Q: What does r²SCAN give for FKSeZn (space group P6_3mc, No. 186)?
A: The average Bader volume per K atom is 20.4 Å3, the average Bader volume per Zn atom is 14.5 Å3, the average Bader volume per Se atom is 35.8 Å3 and the average Bader volume per F atom is 17.4 Å3.

Q: What does r²SCAN give for Ge3LaSc (space group P6_3/mmc, No. 194)?
A: The average Bader volume per La atom is 22.9 Å3, the average Bader volume per Sc atom is 11.6 Å3 and the average Bader volume per Ge atom is 25.7 Å3.

Task: estimate the r²SCAN result for CaPtSi3 (space group I4mm, No. 107).
Answer: average Bader volume per Ca atom 13.1 Å3, average Bader volume per Pt atom 26.8 Å3 and average Bader volume per Si atom 16.0 Å3

Task: estimate the r²SCAN result for B2FeIr5Mg2 (space group P4/mbm, No. 127).
Answer: average Bader volume per Mg atom 5.0 Å3, average Bader volume per Fe atom 9.5 Å3, average Bader volume per Ir atom 19.2 Å3 and average Bader volume per B atom 6.3 Å3

Q: What does r²SCAN give for Pt3SiSr3 (space group C2/m, No. 12)?
A: The average Bader volume per Sr atom is 20.0 Å3, the average Bader volume per Pt atom is 33.6 Å3 and the average Bader volume per Si atom is 14.8 Å3.

Task: estimate the r²SCAN result for CoPt (space group I4_1/amd, No. 141).
Answer: average Bader volume per Co atom 10.1 Å3 and average Bader volume per Pt atom 16.6 Å3

Q: What does r²SCAN give for B2LaO6Rh (space group R-3, No. 148)?
A: The average Bader volume per La atom is 18.5 Å3, the average Bader volume per Rh atom is 11.8 Å3, the average Bader volume per B atom is 1.6 Å3 and the average Bader volume per O atom is 13.3 Å3.

Task: estimate the r²SCAN result for Al10CaIr2 (space group Cmcm, No. 63).
Answer: average Bader volume per Ca atom 13.2 Å3, average Bader volume per Ir atom 40.8 Å3 and average Bader volume per Al atom 11.6 Å3